YNiBi2 in P4/nmm by DFT (r2SCAN) -> shear modulus μ 16 GPa, elastic modulus 44 GPa